According to r2SCAN, a (210) slab of Cr3Ga (space group #225) has a work function of 4.12 eV.

At the r2SCAN level, CuVF4 (space group #14) shows a net magnetization of 0.33 μB/atom.

According to r2SCAN+rVV10, ScGeSe3 (space group #162) has a theoretical density of 4.71 g/cm^3, an energy relative to the most stable decomposition products of 16 meV atom⁻¹ and a cohesive energy of 4.39 eV/atom.

According to Boltzmann equation in PET-MAD, on a structure that the potential relaxed and DFT didn't, CaSn2P2 (space group #166) (temperature: 300) has an off-diagonal fraction κ_OD/κ_L at 300 K (phonon Boltzmann transport, MLFF) of 2.00 %, a 4-phonon scattering normalised by total scattering for heat-transporting modes at 300 K (phonon Boltzmann equation, MLFF) of 14.0 %, a MLIP-BTE mean free path Λ_50 at 50% thermal conductivity accumulation at 300 K of 24.5 nm, a lattice thermal conductivity along the a axis at 300 K from the Boltzmann transport equation with a machine learning interatomic potential of 6.77 W/(m K), a κ_L along b at 300 K (BTE, MLIP) of 6.77 W/(m K) and a lattice contribution to the c-axis thermal conductivity at 300 K from Boltzmann transport theory with a machine learning potential (MLP) of 2.67 W/(m K).

At the r2SCAN level, LaInN2 (space group #166) shows a bulk modulus of 146 GPa.

According to r2SCAN, Mn2Fe3Ni3 (space group #115) has a theoretical density of 7.84 g/cm^3, an energy relative to the most stable decomposition products of 77 meV atom⁻¹, a cohesive energy of 4.40 eV/atom and a density of states at the Fermi level of 0.52 per eV per atom.

According to PBEsol, Zr2OsPtSb2 (space group #115) has a ΔE_f of -0.80 eV/atom.

According to r2SCAN, C20H56Br (space group Pm) (wavelength: 633, thickness: 10) has a plasma energy (minimum over polarisation directions) of 0.00 eV, a principal plasma energy ratio ħω_p,mid/ħω_p,max of 0.39, an energy width ΔE of the transparent range above the lowest plasmon resonance of 7.63 eV, an optical reflectivity at a wavelength of 633 nm of 27 %, a plasmonic quality factor −ε_1/ε_2 at 633 nm of 0.00 and a L* of 53.

According to r2SCAN, SiSeS (space group #122) has a V/N of 48.8 Å³/atom.

At the r2SCAN level, CdSiP2 (space group #33) shows a theoretical density of 3.94 g/cm^3, an energy relative to the most stable decomposition products of -111 meV atom⁻¹ and a cohesive energy of 3.41 eV/atom. Measurements on CdSiP2 (chalcopyrite, I-42d) find a density of 4 g/cm³.

According to r2SCAN, the (010) surface of Ga3BN4 (space group Cm) has a surface formation energy of 1.38 J m-2.

According to r2SCAN, Ti3MoC4 (space group #166) has a bulk modulus of 290 GPa.

According to Boltzmann equation in r2SCAN, Be2GeO4 (space group I-42m) (temperature: 300) has a mean phonon thermal conductivity at 300 K calculated with the r2SCAN functional of 62.1 W/(m K), a lattice contribution to the thermal conductivity along the least conducting axis at 300 K, calculated by solving the BTE with the r²SCAN functional of 53.99 W/(m K), a highest-to-lowest directional ratio of lattice thermal conductivity κ_l at 300 K obtained by solving the BTE with r2SCAN force constants of 1.45, a ⟨Γ/ω⟩ (phonon BTE, r2SCAN, 300 K) of 0.40 % and a relative coherence contribution to the lattice thermal conductivity at 300 K (BTE, r2SCAN) of 0.00 %.

According to HSE06, CsGaGe28P4 (space group F-43m) has a theoretical band gap of 0.95 eV.

According to r2SCAN, Hf3Bi (space group #82) has a ΔE_f of -0.16 eV/atom.

At the r2SCAN level, MoRuGe (space group #216) shows a shear modulus of elasticity of 75 GPa and a modulus of elasticity of 202 GPa.

According to r2SCAN, a (10-10) slab of AlHf4N3 (space group #194) has a surface formation energy of 1.90 J m-2.

At the HSE06 level, Ca2Zr3O8 (space group C2/m) shows a theoretical E_g (direct) of 5.51 eV and a theoretical E_g (with SOC) of 5.40 eV.

According to MPB, on r2SCAN with the gap of HSE06, Cu4Ga4Si7P12Se4 (space group #1) has a smallest distance between the centers of two waveguides for 1310 nm light of 972 nm.

At the HSE06 level, LaAlN2 (space group #122) shows a ΔE_f of -1.27 eV/atom.

At the HSE06 with spin-orbit coupling where it matters, at 300 K level, AsSe (space group P21/c) (carriers: electrons) shows an n-type DOS effective mass m_d* at the HSE06 level of 0.67 m_e.

At the r2SCAN level, alpha-Zr5Si4 shows an intraband plasma energy at the r2SCAN level of 2.25 eV, a ρ(300 K) for 8 nm × 8 nm wire from r2SCAN of 95.2 micro-ohm cm, a phonon-limited resistivity at 77 K from the Ziman formula (r2SCAN) of 10.00 micro-ohm cm, a Drude relaxation time at 300 K (r2SCAN) of 11.7 fs, a temperature coefficient of the phonon-limited resistivity at 300 K in r2SCAN of 0.384 % per K and a resistivity ratio of the least conductive to the most conductive direction at the r2SCAN level of 2.21.

According to r2SCAN+rVV10, a (100) slab of AuAlTe2 (space group #122) has a surface formation energy of 0.35 J m-2.

At the r2SCAN level, Sr3LaNi4H12 (space group Im-3m) shows a theoretical density of 5.47 g/cm^3, an energy relative to the most stable decomposition products of 41 meV atom⁻¹, a cohesive energy of 3.26 eV/atom and a density of states at the Fermi level of 0.19 per eV per atom.